An O atom (neighbours Ga at 1.81 Å (which has 4 O), In at 2.15 Å (5 O), In at 2.17 Å (7 O)) in amorphous InGaZnO4 (cooled at 3 K/ps) (defect-free, quenched sample 6, 1 eV broadening, energy scale calibrated to ZnO's measured peak) was studied in LAK with a full core hole on r²SCAN geometries (remark: not checked against measurements; a learned potential made the glass), where its peak cross-section of the O K-edge absorption (1st of 3 peaks) equals 0.99 Mb, its peak cross-section of the O K-edge absorption (2nd of 3 peaks) equals 0.65 Mb and its peak cross-section of the O K-edge absorption (3rd of 3 peaks) equals 0.39 Mb.
An O atom (neighbours Ga at 1.84 Å (which has 4 O), Ga at 1.85 Å (4 O), Ga at 2.15 Å (5 O)) in non-crystalline Ga-Zn oxide of metal composition Ga:Zn = 5:1 (defect-free, quenched sample 1, 1 eV broadening, energy scale calibrated to ZnO's measured peak) was studied in r²SCAN with a full core hole (remark: not checked against measurements; a learned potential made the glass), where its peak cross-section of the O K-edge absorption (1st of 3 peaks) equals 1.21 Mb, its peak cross-section of the O K-edge absorption (2nd of 3 peaks) equals 0.98 Mb and its peak cross-section of the O K-edge absorption (3rd of 3 peaks) equals 0.70 Mb.